Compound & Space group & Case & Functional & Result \\
\hline
PbSnO3 & R-3 & +3% uniaxial strain along [1-100] & GGA-PBEsol & E$_{strained}$ − E$_{unstrained}$ 4.979 meV per atom; applied uniaxial stress (σ > 0 for tension) 3.149 GPa \\
Zn$_2$In$_3$AlO$_8$ & R-3m, #166 & - & r²SCAN & ΔE$_f$ -2.02 eV/atom \\
fergusonite lutetium niobate & - & +2% uniaxial strain along [010] & r²SCAN & electron effective mass m* 1.80 m_e \\
C2MgN2Se2 & P21/c & - & r2SCAN+D3(BJ) & ΔE$_f$ -0.12 eV/atom \\